ωB97M-V//r2SCAN+rVV10 run on amorphous SiO2 with 4.1 OH/nm², TaCl5 adsorbed on a full inhibitor layer of (dimethylamino)trimethylsilane (bound by SiMe3(NMe2) + H* → SiC3H9* + C2H7N; 2.8 per nm²), A = 1.45 nm² per cell (remark: not checked against measurements; one patch of a glass that a learned potential made; the slab has a lower form) finished: energy of molecular adsorption, with negative values meaning bound = -0.62 eV